VSiC2 (P3m1)
functional: r²SCAN
density: 3.945 g/cm³
mean distance to the nearest neighbour: 1.902 Å
lattice constant a: 3.108 Å
lattice constant c: 15.56 Å
mean distance from the V site to its 4 nearest neighbours: 1.942 Å

SrGd2Ag8Ga3 (C2/m)
functional: PBE+U
net moment: 1.1 μB/atom